the gas-phase abstraction Rh(EtCp)(chd) + CH3 → Rh(cyclo[C(CHCH3)CHCHCHCH])(chd) + CH4 (chd: 1,3-cyclohexadiene) was studied in ωB97X-D3(BJ), where its Δ‡S at 298 K and 1 bar (doublet PES, referenced to separated reactants) equals -134.7 J/(mol K) and its ZPE contribution to ΔH‡ relative to the separated reactants on the doublet surface equals -3.6 kJ/mol.

Within ωB97X-D3(BJ), the bimolecular gas-phase abstraction step NH2 + Hf(CH3O)4 → NH3 + Hf(CH3O)3(HCHO) is found to have a Δ‡S at 298 K and 1 bar (doublet PES, referenced to separated reactants) of -162.3 J/(mol K) and a ZPE contribution to ΔH‡ relative to the separated reactants on the doublet surface of 4.8 kJ/mol.

Within ωB97X-D3(BJ), the gas-phase oxidative addition Ir(EtCp)(CO) + HCl → IrH(EtCp)Cl(CO) is found to have a ΔS‡(298 K, 1 bar) from separated reactants on the triplet surface of -151.3 J/(mol K) and a zero-point vibrational energy (ZPVE) contribution to the enthalpy of activation from the isolated reactants on the triplet surface of 2.8 kJ/mol.

the gas-phase ligand exchange Nb(N(CH3)2)5 + Al(CH3)3 → Nb(N(CH3)2)4(CH3) + Al(N(CH3)2)(CH3)2 was studied in ωB97X-D3(BJ), where its activation entropy at 298 K and 1 bar relative to the separated reactants on the singlet surface equals -254.8 J/(mol K) and its change in zero-point energy on going from the free reactants to the singlet transition state equals 22.3 kJ/mol.

Within ωB97X-D3(BJ), RuCl4 + SiH2I2 → RuCl3I + SiH2ClI (gas-phase ligand exchange) (remark: a ground state's spin is unsure) is found to have an activation entropy at 298 K and 1 bar relative to the separated reactants on the singlet surface of -176.8 J/(mol K) and a change in zero-point energy on going from the free reactants to the singlet transition state of 3.3 kJ/mol.

the gas-phase protolysis TaH3Cp2 + PH3 → TaH3(PH2)Cp + CpH was studied in ωB97X-D3(BJ), where its activation entropy at 298 K and 1 bar relative to the separated reactants on the singlet surface equals -136.2 J/(mol K) and its change in zero-point energy on going from the free reactants to the singlet transition state equals -4.5 kJ/mol.

Within ωB97X-D3(BJ), the gas-phase abstraction Rh(EtCp)(chd) + OH → Rh(cyclo[CH2CHCHCHCHCH])(EtCp) + H2O (chd: 1,3-cyclohexadiene) is found to have a Δ‡S at 298 K and 1 bar (doublet PES, referenced to separated reactants) of -146.0 J/(mol K) and a ZPE contribution to ΔH‡ relative to the separated reactants on the doublet surface of -3.1 kJ/mol.

CoCl2 + SiH(CH3)3 → CoHCl + SiCl(CH3)3 (gas-phase ligand exchange) was studied in ωB97X-D3(BJ), where its ΔS≠ at 298 K and 1 bar, quartet spin surface, from separated reactants equals -144.6 J/(mol K) and its ΔZPE‡ (quartet path, from separated reactants) equals 0.8 kJ/mol.

In(CH3)3 + SiCl(CH3)3 → In(CH3)2Cl + Si(CH3)4 (gas-phase ligand exchange) was studied in ωB97X-D3(BJ), where its activation entropy at 298 K and 1 bar relative to the separated reactants on the singlet surface equals -198.3 J/(mol K) and its change in zero-point energy on going from the free reactants to the singlet transition state equals 9.0 kJ/mol.

Within ωB97X-D3(BJ), the gas-phase protolysis Ti(N(CH3)2)2Cl2 + HCl → Ti(N(CH3)2)Cl3 + HN(CH3)2 is found to have an activation entropy at 298 K and 1 bar relative to the separated reactants on the singlet surface of -146.1 J/(mol K) and a change in zero-point energy on going from the free reactants to the singlet transition state of 1.9 kJ/mol.

Within ωB97X-D3(BJ), the gas-phase reaction Al(CH3CH(CH3)O)(CH3)2 + Si(NH2)(OSiH3)3 → Al(CH3CH(CH3)O)(CH3)(NH2) + Si(CH3)(OSiH3)3 (second reactant: a molecular model of an amino group on oxide; surface modeled: silicon oxynitride) is found to have an activation entropy at 298 K and 1 bar relative to the separated reactants on the singlet surface of -279.4 J/(mol K) and a change in zero-point energy on going from the free reactants to the singlet transition state of 14.7 kJ/mol.

the gas-phase ligand exchange SiI2(CH3)(N(CH3)2) + HI → SiI3N(CH3)2 + CH4 was studied in ωB97X-D3(BJ), where its activation entropy at 298 K and 1 bar relative to the separated reactants on the singlet surface equals -157.7 J/(mol K) and its change in zero-point energy on going from the free reactants to the singlet transition state equals 8.8 kJ/mol.

Within ωB97X-D3(BJ), the formation of W(OH)BrF4 from WOF4 and HBr via gas-phase addition is found to have an activation entropy at 298 K and 1 bar relative to the separated reactants on the singlet surface of -141.1 J/(mol K) and a change in zero-point energy on going from the free reactants to the singlet transition state of -0.5 kJ/mol.

SiHCl3 + GeH4 → SiH2Cl2 + GeH3Cl (gas-phase ligand exchange) was studied in ωB97X-D3(BJ), where its activation entropy at 298 K and 1 bar relative to the separated reactants on the singlet surface equals -130.7 J/(mol K) and its change in zero-point energy on going from the free reactants to the singlet transition state equals 5.0 kJ/mol.

Within ωB97X-D3(BJ), the homogeneous gas-phase protolytic reaction between WOF3I and HI producing WOF2I2 and HF is found to have an activation entropy at 298 K and 1 bar relative to the separated reactants on the singlet surface of -157.9 J/(mol K) and a change in zero-point energy on going from the free reactants to the singlet transition state of 0.1 kJ/mol.

Within ωB97X-D3(BJ), the homogeneous gas-phase protolytic reaction between Ti(CH3)Cl3 and H2O2 producing Ti(CH3)(OOH)Cl2 and HCl is found to have an activation entropy at 298 K and 1 bar relative to the separated reactants on the singlet surface of -169.3 J/(mol K) and a change in zero-point energy on going from the free reactants to the singlet transition state of -5.6 kJ/mol.

the protonolysis channel of the gas-phase ReF6 + CH3CH(CH3)OH reaction leading to Re(CH3CH(CH3)O)F5 + HF was studied in ωB97X-D3(BJ), where its Δ‡S at 298 K and 1 bar (doublet PES, referenced to separated reactants) equals -183.9 J/(mol K) and its ZPE contribution to ΔH‡ relative to the separated reactants on the doublet surface equals 1.0 kJ/mol.

the ligand swap between SiHCl3 and Si(CH3)3(N(CH3)2) in the gas phase, forming SiHCl2N(CH3)2 + SiCl(CH3)3 was studied in ωB97X-D3(BJ), where its activation entropy at 298 K and 1 bar relative to the separated reactants on the singlet surface equals -223.7 J/(mol K) and its change in zero-point energy on going from the free reactants to the singlet transition state equals 13.1 kJ/mol.

Within ωB97X-D3(BJ), NiCl2 + SiH(CH3)3 → NiHCl + SiCl(CH3)3 (gas-phase ligand exchange) is found to have a ΔS‡(298 K, 1 bar) from separated reactants on the triplet surface of -146.5 J/(mol K) and a zero-point vibrational energy (ZPVE) contribution to the enthalpy of activation from the isolated reactants on the triplet surface of 1.4 kJ/mol.

the gas-phase ligand exchange InF3 + Si(CH3)3(N(CH3)2) → In(N(CH3)2)F2 + SiF(CH3)3 was studied in ωB97X-D3(BJ), where its activation entropy at 298 K and 1 bar relative to the separated reactants on the singlet surface equals -205.6 J/(mol K) and its change in zero-point energy on going from the free reactants to the singlet transition state equals 9.3 kJ/mol.

Within ωB97X-D3(BJ), the gas-phase oxidative addition Pt(CH3)2(cod) + N2H4 -> Pt(CH3)2(NH2)2(cod) (cod = 1,5-cyclooctadiene) (cod: 1,5-cyclooctadiene) (remark: spin-contaminated) is found to have an activation entropy at 298 K and 1 bar relative to the separated reactants on the singlet surface of -159.0 J/(mol K) and a change in zero-point energy on going from the free reactants to the singlet transition state of -5.7 kJ/mol.

Within PBE0-D3(BJ), the gas-phase reaction Al(CH3CH(CH2)CH3)2(Me-amd) → Al(CH3CH(CH2)CH2)(Me-amd) + CH3CH(CH3)CH3 (Me-amd: N,N'-dimethylacetamidinate) (remark: the same calculation in ωB97M-V missed its lab check on main-group barriers) is found to have an activation entropy at 298 K and 1 bar (one step) of -12 J/(mol K).

Within ωB97X-D3(BJ), the gas-phase protolysis Ti(CH3)(NH2)Cp2 + NH3 → Ti(NH2)2Cp2 + CH4 is found to have an activation entropy at 298 K and 1 bar relative to the separated reactants on the singlet surface of -146.7 J/(mol K) and a change in zero-point energy on going from the free reactants to the singlet transition state of -2.9 kJ/mol.

Within ωB97X-D3(BJ), the gas-phase reaction Hf(CH3O)(MeCp)2(CH3) + cyclo[OSiH2OSiH2OSiH2] → Hf(OSiH2OSiH2OSiH2OCH3)(MeCp)2(CH3) (second reactant: a molecular model of a siloxane ring of three Si; surface modeled: silica) is found to have an activation entropy at 298 K and 1 bar relative to the separated reactants on the singlet surface of -237.8 J/(mol K) and a change in zero-point energy on going from the free reactants to the singlet transition state of 15.8 kJ/mol.

Within ωB97X-D3(BJ), the homogeneous gas-phase protolytic reaction between Mo(OH)F5 and H2O producing Mo(OH)2F4 and HF is found to have an activation entropy at 298 K and 1 bar relative to the separated reactants on the singlet surface of -172.6 J/(mol K) and a change in zero-point energy on going from the free reactants to the singlet transition state of 6.9 kJ/mol.

the homogeneous gas-phase protolytic reaction between SiH2F2 and H2 producing SiH3F and HF was studied in ωB97X-D3(BJ), where its activation entropy at 298 K and 1 bar relative to the separated reactants on the singlet surface equals -112.6 J/(mol K) and its change in zero-point energy on going from the free reactants to the singlet transition state equals 11.9 kJ/mol.

Within ωB97X-D3(BJ), the gas-phase protolysis Rh(NH2)2F4 + NH3 → Rh(NH2)3F3 + HF is found to have a ΔS≠ at 298 K and 1 bar, quartet spin surface, from separated reactants of -122.7 J/(mol K) and a ΔZPE‡ (quartet path, from separated reactants) of 0.6 kJ/mol.

the gas-phase protolysis TaH(NH2)2Cp2 + NH3 → Ta(NH2)3Cp2 + H2 was studied in ωB97X-D3(BJ), where its activation entropy at 298 K and 1 bar relative to the separated reactants on the singlet surface equals -152.6 J/(mol K) and its change in zero-point energy on going from the free reactants to the singlet transition state equals -8.4 kJ/mol.

Within ωB97X-D3(BJ), the homogeneous gas-phase protolytic reaction between SiHClI2 and HCl producing SiCl2I2 and H2 is found to have an activation entropy at 298 K and 1 bar relative to the separated reactants on the singlet surface of -147.2 J/(mol K) and a change in zero-point energy on going from the free reactants to the singlet transition state of 0.1 kJ/mol.

Within ωB97X-D3(BJ), the reaction NbI5(g) + SiHCl3(g) → Nb(SiCl3)I4(g) + HI(g) is found to have an activation entropy at 298 K and 1 bar relative to the separated reactants on the singlet surface of -193.4 J/(mol K) and a change in zero-point energy on going from the free reactants to the singlet transition state of -4.3 kJ/mol.

the homogeneous gas-phase protolytic reaction between Ti(CH3)Cl3 and HI producing TiCl3I and CH4 was studied in ωB97X-D3(BJ), where its activation entropy at 298 K and 1 bar relative to the separated reactants on the singlet surface equals -150.9 J/(mol K) and its change in zero-point energy on going from the free reactants to the singlet transition state equals 3.3 kJ/mol.